First-principles data

At the DFT (r2SCAN) level, the (11$\bar{2}$4) surface of Hf$_{2}$TeSe (space group No. 187) shows a surface energy σ of 1.31 J/m^2.